Calculated properties

α-cristobalite SiO2(101) with 4.9 single silanols per nm², reaction O-WF3(OH)2* + H2O → O-WF2(OH)3* + HF (co-reactant's ligand exchange; following O-H* + WF6 → O-WF5* + HF and then O-WF5* + H2O → O-WF4(OH)* + HF and then O-WF4(OH)* + H2O → O-WF3(OH)2* + HF; the grafted W is bonded to one O of the surface), 1.63 nm² cell by HSE06-D3(BJ)//r2SCAN+rVV10 -> calculated E_LUMO − E_HOMO of the thin slab before the step (surface states counted) 5.52 eV, E_HOMO − E_vac of the slab before the reaction step -9.49 eV, lowest unoccupied orbital energy of the unreacted slab on the vacuum scale -3.97 eV, calculated energy gap of the thin slab including surface states at the reaction's saddle point 4.97 eV, calculated energy gap of the reacted thin slab including surface states once any gaseous product has left 5.19 eV, vacuum-referenced highest occupied level of the reacted slab once any volatile product has desorbed -8.94 eV